Simulation summary

- Zr2BiO2 (I4/mmm): r2SCAN density 8.63 g/cm³, energy above competing phases 67 meV/atom, cohesive energy 6.24 eV/atom, states at Fermi level 0.30 per eV per atom
- Sc2LaN3 (P3): r2SCAN density 5.34 g/cm³, energy above competing phases 86 meV/atom, cohesive energy 6.27 eV/atom